Simulation summary

rev-vdW-DF2 gives the band of the antisymmetric C-H stretch of CH3 bonded to O (6 modes per cell) at the reacting site after the step O-H* + Hf(OMe)4 → O-Hf(OMe)3* + MeOH on OH-terminated α-cristobalite SiO2(101) with 4.9 single Si-OH groups per nm² (cell area 1.6 nm²) (remark: such values missed their lab check in r2SCAN+rVV10; the product may have lower forms) a mean harmonic wavenumber weighted by IR intensity of 2975 cm-1.
HSE06 on r2SCAN+rVV10 geometries predicts that wurtzite GaN with Ca on 16.7% of the cation sites and Ta on 8.33% of the cation sites (stress-free, one quasi-random Ga36Ca8Ta4N48 cell) (remark: this method missed its lab check) has a calculated band gap (counting any defect levels) of 2.55 eV.
LAK on r2SCAN geometries predicts that a Ga atom (bonded to 4 O; 3.52 Å from the defect) at interstitial H (charge +1; as a hydroxyl; nearest metals Zn at 2.5 Å, Ga at 2.5 Å, In at 2.6 Å, In at 3.4 Å and In at 3.4 Å) in glassy InGaZnO4 (remark: such values missed their lab check; a learned potential made the glass) has a quadrupole interaction constant C_Q of the ⁷¹Ga nucleus of -11.4 MHz.
PBE0-D3(BJ)//ωB97X-D3(BJ) gives the gas-phase dissociative ionization e⁻ + GaCl3(PH3) → GaCl3 + PH3⁺ + 2 e⁻ (remark: not checked against measurements) a thermochemical threshold at 0 K of 10.46 eV.
rev-vdW-DF2 gives the reaction between adsorbed Pt(CH3) and adsorbed H giving adsorbed Pt and adsorbed CH4 on Si-terminated PtSi(011) (indexed with b < a < c) (remark: this method missed its lab check; the saddle is only one stage's, and another may be higher; DFT didn't follow the whole path) an activation energy Ea (reference: reactants adsorbed separately) of 0.85 eV.
r2SCAN meta-GGA gives a B-for-Si substitution (BSi) in zinc-blende Si0.5Ge0.5 (ordered phase of the alloy, minimum-energy defect configuration at each q) (remark: the same atoms are lower as another defect; not checked against measurements) a relaxation volume at charge -1, Fermi level at the top of the valence band of -17.3 Å³, a relaxation volume in charge state -1 with the Fermi level at the conduction band minimum of -14.5 Å³, a biaxial strain coefficient of the formation energy ((001) plane, tensile strain positive) in charge state -1, Fermi energy at the valence-band maximum of 118 meV/% and a formation energy change per unit tensile strain under [110] uniaxial stress, q = -1, EF at the valence band maximum of 57 meV/%.
optB88-vdW//r2SCAN+rVV10 predicts that the reaction O-H* + Ru(EtCp)2 → O-Ru(EtCp)* + EtCpH (Ru(EtCp)2 = bis(ethylcyclopentadienyl)ruthenium) at a full inhibitor layer of ethanol (bound by EtOH + OH* → C2H5O* + H2O; 5.9 per nm²) on a-HfO2 with a surface OH coverage of 6.7 per nm² (1.19 nm² supercell) (remark: not checked against measurements; from a constrained structure, not a true saddle; one patch of a glass that a learned potential made) has an apparent activation energy relative to the separated reactants of 5.64 eV, an energy barrier with respect to the adsorbed state of 6.71 eV and a transition-state energy difference between the inhibited and uninhibited surfaces (inhibited − uninhibited, each at its best site) of 5.24 eV.
transition-state theory on HSE06-D3(BJ)//r2SCAN+rVV10 gives the reaction N-H* + HfCp(NMe2)3 → N-Hf(C5H5)(NMe2)2* + HNMe2 (HfCp(NMe2)3 = (cyclopentadienyl)tris(dimethylamido)hafnium) at a full inhibitor layer of pivalic acid (bound by tBuCOOH + NH2* → C5H9O2* + NH3; 3.4 per nm²), less one molecule per cell, on a-Si3N4 with an areal density of 4.3 per nm² for NH2 and 4.3 per nm² for NH (1.16 nm² supercell, gas pressure 10 Pa) (remark: not checked against measurements; from a constrained structure, not a true saddle; its edge-sharing tetrahedra may be unusually reactive; one patch of a glass that a learned potential made; the final products' energy is unknown; the slab has a lower form; with estimated vibrations) a log10 of the net turnover frequency in s⁻¹ at 150 °C, neglecting competing reactions of -41.7, a log10 of the net turnover frequency in s⁻¹ at 250 °C, neglecting competing reactions of -34.5 and a log10 of the net turnover frequency in s⁻¹ at 350 °C, neglecting competing reactions of -29.7.
HSE06 hybrid DFT predicts that a W(110)/a-HfO2/W(110) stack with 6.2 additional O atoms per nm² (int. 1) (remark: one small model of the interface; this method failed its lab check) has a barrier for electron emission from the metal Fermi level to the oxide conduction band edge of 1.44 eV.
RPBE + Boltzmann transport gives NiAs-type nickel antimonide (remark: the same calculation in r2SCAN missed its lab check) a phonon-limited electrical resistivity along a at 373 K of 12.8 uOhm cm, a phonon-limited electrical resistivity along c at 373 K of 16.6 uOhm cm and a direction-averaged phonon-limited resistivity at 373 K of 13.9 uOhm cm.
HSE06 on r2SCAN+rVV10 geometries gives La,Ga-codoped polar orthorhombic (Pca2_1) ZrO2 with La on 3.12% and Ga on 3.12% of the cation sites and compensating vacancies on 1.56% of the O sites (σ = 0, one Zr30LaGaO63 SQS supercell, coherent polarization reversal with polar/spacer layer exchange) a calculated band gap (at the transition state) of 5.05 eV.
r2SCAN meta-GGA predicts that substitutional N on the O site in amorphous In-Ga-O (In:Ga = 1:5) (charge -1, as a nitride ion, with N bonded to Ga at 1.91 Å, Ga at 1.92 Å, Ga at 2.10 Å, In at 2.19 Å) (remark: a learned potential made the glass) has a wavenumber of the highest harmonic normal mode of the defect in a frozen host of 744 cm-1 and a net charge on that N (Bader partitioning) of -1.59 e.
r2SCAN+rVV10 gives the removal of one surface atom as SiH4(g) on bare buckled-dimer Si(100), p(2×2) cell, following hydrogen adsorption to 5.1 × 10¹⁴ cm⁻² (1.18 nm² surface cell) (remark: not checked against measurements; an upper bound) an energy cost of removal at the easiest site found, with any ligands abstracted from the surface of 5.83 eV.
LAK + defect scattering theory predicts that Mg on Al's site in RuAl [Pm-3m] (remark: not checked against measurements) has a dilute-limit defect resistivity per at.% of 0.419 μΩ cm per at.%.
optB88-vdW//rev-vdW-DF2 predicts that cyclo[CCCCHCH] adsorbed on Ru(10-15) (remark: the same calculation in rev-vdW-DF2 missed its lab check) has a formation energy (reference species: CH4(g), H2(g)) of 5.58 eV.
HISS gives a Cr-for-Zr substitution (CrZr) in m-zirconia (net magnetization 3 μB (q = -1), 4 μB (q = -2)) (remark: one vibration describes it poorly; the host also self-traps holes; such barriers missed their lab check, and real ones can be far lower) an Eb (Marcus), hole capture, q = -2 of 1.19 eV.